Q: What does HSE06 on r2SCAN geometries give for an O atom (bonded to 2 In and 2 Ga at 1.84 to 2.41 Å) in amorphous In-Ga-Zn oxide (In:Ga:Zn = 4:2:3) (defect-free, quenched sample 6) (remark: such values missed their lab check; a learned potential made the glass)?
A: The quadrupole coupling C_Q of ¹⁷O is 2.57 MHz.

Q: What does rev-vdW-DF2 give for BHCl2* → BHCl* + Cl* on Mo(111) (remark: a reactant or product has no intact minimum; further bonds break past the saddle)?
A: The Cl-B distance in the transition state (breaking bond) is 2.42 Å, the magnitude of the transition state's imaginary frequency (rigid slab) is 187 cm-1, the net Bader charge on the adsorbate in the transition state is -1.01 e and the zero-point correction to the forward barrier is -0.02 eV.

Q: What does HSE06 on r2SCAN geometries give for an O atom (bonded to 1 In and 3 Zn; 3.97 Å from the defect) at an O vacancy (charge 0; the missing O was bonded to 4 In; nearest metals In at 1.7 Å, In at 1.8 Å, In at 2.5 Å, Zn at 2.9 Å and In at 2.9 Å) in amorphous In-Zn oxide (In:Zn = 1:2) (remark: such values missed their lab check; a learned potential made the glass; includes a lasting rearrangement of the glass)?
A: The quadrupole coupling C_Q of ¹⁷O is -2.86 MHz.

Q: What does scalar-relativistic r2SCAN give for the Co + Xe system (two neutral atoms in free space) (Φ = V/VC, with VC the bare-nucleus Coulomb repulsion, lowest electronic state found) (remark: not checked against measurements; r2SCAN's free Co atom has a configuration that isn't the lowest in CCSD(T))?
A: The screening function (1 Å apart) is 0.00754, the screening function (1.1 Å apart) is 0.00523, the screening function (1.2 Å apart) is 0.00372, the screening function (1.3 Å apart) is 0.00264, the screening function (1.4 Å apart) is 0.00185 and the screening function (1.5 Å apart) is 0.00129.

Task: estimate the B2GP-PLYP-D3(BJ)//ωB97X-D3(BJ) result for the gas-phase dissociation Mo(CO)2(CNMe) → Mo(CO)2 + CNMe (CNMe: methyl isocyanide) (remark: not checked against measurements; a ground state's spin is unsure).
Answer: bond dissociation energy at 0 K 2.75 eV

Task: estimate the DFT (r2SCAN) result for hydrogen interstitial defect in a-In-Zn-O, In/Zn = 1/3 (charge state 0, H bonded to two Zn atoms (1.89 and 2.18 Å), closest O 2.19 Å away from H) (remark: a learned potential made the glass).
Answer: Bader charge of H -0.10 e

Task: estimate the r2SCAN+rVV10 result for a free-standing (010) film of 2 cation layers cut from polar orthorhombic (Pmn21) HfO2 (indexed on a 3.4 × 5.1 × 3.8 Å cell, bare) (remark: not checked against measurements; the k-mesh can miss a band edge).
Answer: ionisation energy (mean of both faces) 8.25 eV, electron affinity (mean of both faces) 3.11 eV and calculated band gap (counting any surface states) 5.13 eV

Q: What does rev-vdW-DF2 give for the elementary step Ta(NH2)Br2* → Ta(NH2)Br* + Br* on the N-terminated (10-11) surface of ε-phase TaN?
A: The Ta-Br distance in the transition state (breaking bond) is 3.02 Å, the magnitude of the transition state's imaginary frequency (rigid slab) is 32 cm-1, the net Bader charge on the adsorbate in the transition state is 0.06 e and the zero-point correction to the forward barrier is 0.01 eV.